DFT results

We ran PBE0-D3(BJ)/SMD//B3LYP-D4 on the aqueous SiF₃-OSi(OH)₃ + H₂PO₄⁻ reaction (Si–O cleavage, SiO₂ cluster model) (with 3 extra explicit water molecules and 1 M etchant, via an associative route) (remark: this method missed its lab check) and found that its Gibbs energy change ΔG for forming the prereaction complex from the separated reactants at 25 °C is -10.5 kJ/mol, its free-energy difference at 25 °C (first intermediate, an adduct, minus separated reactants) is -28.6 kJ/mol, its G(TS2) − ΣG(isolated reactants) for the Si–O bond-forming step at 25 °C is -0.6 kJ/mol, its ΔG(separated reactants → adduct Int2) at 25 °C is -10.3 kJ/mol, its Gibbs free energy of the third intermediate (adduct) relative to the separated reactants at 25 °C is -5.0 kJ/mol and its G(TS4) − G(separated reactants) for H transfer at 25 °C is 7.8 kJ/mol.
We ran RPBE-D3//r²SCAN+rVV10 on hexafluorobutadiene adsorbed on amorphous Si3N4 with 4.3 NH2 and 4.3 NH per nm² (coverage 0.86 per nm², reacted: split into C4F5 (on N) and F (on Si), 1 C-F bond opened) (remark: not checked against measurements; one small patch, and a learned potential made the glass; the surface is metastable, as it has a lower form; other products may be lower) and found that its reactive adsorption energy relative to the gas-phase molecule (negative = exothermic) is -2.33 eV.
When a free pair of neutral silicon atoms (lowest-energy state found, zero impact parameter, as a function of c.m. collision energy) is calculated with scalar-relativistic ωB97M-V (remark: not checked against measurements), the distance of closest approach r_0 at E = 1000 eV is 0.3921 Å and the distance of closest approach r_0 at E = 3000 eV is 0.2386 Å.
We ran r²SCAN+rVV10 on the ligand transfer F* + Si(CH3)4 → CH3* + SiF(CH3)3, which hands CH3 to a top Al atom (originally bonded to 5 F) on α-AlF₃ (11-20) surface (periodic surface cell, 1.39 nm² in area) and found that its carbon-aluminum distance in the transition-state geometry, for the bond that forms is 2.03 Å, its silicon-fluorine distance in the transition-state geometry, for the bond that forms is 2.08 Å, its silicon-carbon distance in the transition-state geometry, for the bond that breaks is 2.40 Å, its fluorine-aluminum distance in the transition-state geometry, for the bond that breaks is 1.75 Å and its ω_imag at the TS, lower bound on its absolute value is 217 cm^-1.
We ran LAK ΔSCF on r²SCAN geometries on an Al atom (bonded to 4 O at 1.69 to 1.81 Å; 5.4 Å into the amorphous Al2O3 from the electrode's outer plane) in a stack of W(110)/a-Al₂O₃/W(110) MIM structure with 6.2 added oxygen atoms per nm² (remark: atoms' shifts narrowly missed their lab check; one small model of the interface; the stack has a lower, rebuilt form; the shift's zero is unsure by a few tenths of an eV; the frozen core made Al's shifts 12% off in test molecules) and found that its Al 2p core-level shift with respect to the mean binding energy in a-Al₂O₃ 3–5.5 Å from the metal is -0.52 eV.
When an In atom (bonded to 5 O; 3.06 Å from the defect) at interstitial H (charge -1; as H on metal; nearest metals Zn at 1.6 Å, Zn at 1.7 Å, Ga at 2.3 Å, Zn at 2.8 Å and In at 3.1 Å) in amorphous In-Ga-Zn-O (In:Ga:Zn = 1:3:6) is calculated with DFT (r2SCAN) (remark: not checked against measurements; a learned potential made the glass; usually not the lowest form at this charge; without the cell's charged background, about 0.2 eV higher per unit of positive charge; with the core hole its sign may differ), the In 1s XPS binding energy shift (initial-state approximation) referenced to the mean of all In sites in the defect-free film is 0.18 eV and the defect-induced initial-state shift in the In 1s binding energy of the same atom is -0.04 eV.
When gaseous IrS2⁻ (singlet, anion of: iridium disulfide) is calculated with ωB97X-D3(BJ), the zero-point vibrational energy is 0.072 eV.
We ran PBEsol + spin-orbit coupling + Landauer transport on the Ir/N/Ir sandwich with fcc (111) leads and an N coverage of 12.1 atoms/nm² (written bottom/top, close-packed rows ∥, the two leads aligned with each other) (remark: the same calculation in r2SCAN missed its lab check on sharp joins of pure metals; an idealized interface) and found that its specific resistance is 1.02 fΩ m², its mean electron reflectance is 64.8 % and its area-normalized Landauer conductance is 0.6378 ×10¹⁵ S/m².
When Ta at a Σ = 19 (116)[1-10] symmetric tilt GB in body-centred cubic Mo (solute on the Mo site 1.1 Å away from the interface plane, boundary area of 0.61 nm² per solute atom) is calculated with DFT (r2SCAN) (remark: this method missed its lab check), the dopant or impurity segregation energy, bulk Mo substitutional site as zero (negative if trapped) is 0.06 eV.
We ran RPBE//r²SCAN+rVV10 on the etch step *Hf + *OH + HBr(g) → *Hf-Br + H2O(g) (HBr turning OH into H2O) on hydroxylated monoclinic HfO2(001), with 7.6 bridging OH per nm² (1.06 nm² cell) (remark: not checked against measurements) and found that its reactant adsorption energy before reaction (negative means binding) is 0.05 eV and its energy change of reaction, separated reactants to products after desorption is 0.20 eV.
When an NbOI2-type monolayer of NbOCl2 (in a form with the cell's two metals shifted opposite ways, on its own relaxed lattice) is calculated with DFT (LDA) (remark: not checked against measurements), the relative energy (polar phase set to zero) is 1.57 meV per 8-atom cell.
We ran r²SCAN+rVV10 on (In, Nb)-codoped t-ZrO₂ (P42/nmc) with dopants on 3.12% and 3.12% of cation sites, respectively (stress-free, Zr₃₀InNbO₆₄ SQS supercell, one configuration) and found that its Born effective charge Z* of In (average) is 3.66 e, its Born effective charge Z* of Zr (average) is 5.45 e, its Born effective charge Z* of Nb (average) is 6.13 e and its Born effective charge Z* of O (average) is -2.71 e.
We ran RPBE-D3//r²SCAN+rVV10 on acetone adsorbed on hydroxylated anatase TiO2(001), with 4.7 terminal OH per nm² (coverage 0.78 per nm², reacted: C3H7O2 (with OH from the surface, on Ti)) (remark: not checked against measurements; the real surface's reconstruction is left out; other products may be lower) and found that its reactive adsorption energy relative to the gas-phase molecule (negative = exothermic) is -0.61 eV.
We ran r²SCAN+rVV10//rev-vdW-DF2 on the reaction AlH(acac)* → Al(acac)* + H* on Ni(111) (acac: acetylacetonate) (remark: this method puts whole depositions too far uphill) and found that its reaction energy at infinite separation of the adsorbed species is -0.12 eV.
When a Si atom (bonded to 2 H and 2 I) of intact adsorbed SiH2I2 on clean RuAl(110) surface (surface coverage 1.00 nm⁻²) is calculated with r²SCAN ΔSCF on r²SCAN+rVV10 geometries (remark: not checked against measurements; at best metastable, as a reacted form is lower), the Si 2p3/2 core-electron binding energy shift (ΔCEBE) from Si attached to 2 H and 2 I in an isolated SiH₂I₂ molecule after adding the work function of the surface without adsorbate is -2.13 eV, the ΔE_B(Si 2p3/2), initial-state part (vs. Si bound to 2 H and 2 I in gas-phase SiH₂I₂, adsorbate-free surface WF added) is 0.73 eV and the final-state (screening) part of the Si 2p3/2 shift (relative to Si bonded to 2 H and 2 I in gaseous SiH2I2, after adding the adsorbate-free surface's work function) is -2.86 eV.
When the coincidence interface of Si-terminated CoSi2(111) with Ti(0001) (domain matching at 7:12 surface unit cells, 10.9° twist, Ti carrying strains of -2.2% and -2.2%) is calculated with DFT-PBEsol (remark: not checked against measurements; an idealized interface; the partner has distorted; the interface was relaxed in a higher electronic state; its electronic or magnetic state is unsure), the work of separation on the CoSi₂ side of the interface, with the CoSi₂ interfacial layer left behind is 3.47 J/m^2.
When (1,3-cyclohexadiene)(p-cymene)ruthenium adsorbed on a full inhibitor layer of butanethiol (bound by BuSH → C4H9S* + ½ H2; 5.7 per nm²) on bare (0001) face of ruthenium (1.57 nm² supercell, gas pressure 10 Pa) is calculated with transition-state theory on r²SCAN+rVV10 (remark: not checked against measurements; with estimated vibrations), the log10 of the equilibrium fractional coverage by the intact molecule at 250 °C, ignoring reactions is -9.4.
We ran ωB97M-V//ωB97X-D3(BJ) on the gas-phase dissociative ionization e⁻ + Ga(CH2SiMe3)Cl2 → GaCl2⁺ + CH2SiMe3 + 2 e⁻ (remark: not checked against measurements) and found that its thermodynamic energy threshold E_thr at 0 K is 11.42 eV.
When the gas-phase dissociative ionization e⁻ + ZnEt(OH) → Zn(OH) + C2H5⁺ + 2 e⁻ is calculated with PBE0-D3(BJ)//ωB97X-D3(BJ) (remark: not checked against measurements), the thermodynamic energy threshold E_thr at 0 K is 11.01 eV.
We ran r²SCAN+rVV10 on an orthorhombic (Pca2_1) Hf₀.₅Zr₀.₅O₂(001) ferroelectric capacitor with Ti-terminated TiN(111) electrodes at zero bias (6 cation planes thick, ordered alloy, rock-salt TiN strained to fit the film, abrupt single-domain model, polarization counted from cubic fluorite, at the interface that the polarization points toward) (remark: not checked against measurements; the film became distorted at an interface; the film reconstructed here) and found that its number of contacts per unit area between film O and electrode Ti atoms is 22.7 per nm², its shortest contact distance between film O and electrode Ti atoms is 2.08 Å, its interatomic distance averaged over O(film)···Ti(electrode) contacts is 2.18 Å, its number of contacts per unit area between film Hf and electrode Ti atoms is 12.6 per nm², its shortest contact distance between film Hf and electrode Ti atoms is 2.86 Å and its interatomic distance averaged over Hf(film)···Ti(electrode) contacts is 3.27 Å.
We ran ωB97M-V//ωB97X-D3(BJ) on F⁻ formation from gaseous SeOF₃ by electron-induced ion-pair dissociation, leaving SeOF₂⁺ (remark: not checked against measurements) and found that its thermodynamic energy threshold E_thr at 0 K is 9.29 eV.
We ran r²SCAN-D4//ωB97X-D3(BJ) on gas-phase SnH₂(AsH₃) fragmentation yielding SnH₂ and AsH₃ (remark: not checked against measurements) and found that its bond dissociation energy at 0 K is 0.59 eV.
We ran r²SCAN-D4/SMD//B3LYP-D4 on the aqueous cleavage of the Si-Si bond of SiH2(OH)-SiH2PH2 (a cluster model of phosphorus-doped silicon) by HF (with 3 extra explicit water molecules and 1 M etchant, via an associative route) (remark: this method missed its lab check; the change with temperature is unreliable) and found that its base-10 logarithm of the per-bond Eyring rate in s⁻¹ at 80 °C and an etchant concentration of 1 mol L⁻¹ is -0.9.
We ran rev-vdW-DF2//PBE0-D3(BJ) on the gas-phase reaction CH3NHCHCH2 → CH2CHNH + CH3 and found that its enthalpy of reaction at 298 K is 297.7 kJ/mol.